DFT results

rhombohedral BaTiO3, Ga-on-Ti substitution | DD-RSH-CAM | off-center displacement of Ga (charge state +1): 0.39 angstrom